According to PET-OMAD-S (machine-learned potential), tetragonal Hf₂SrBaO₆ (No. 123) (-3% (110) biaxial strain) has an atomic volume of 13.5 Å3/atom.